First-principles data

## Pd$_2$GeSi (#123)
PBEsol results
calculated bandgap energy: 0.0 eV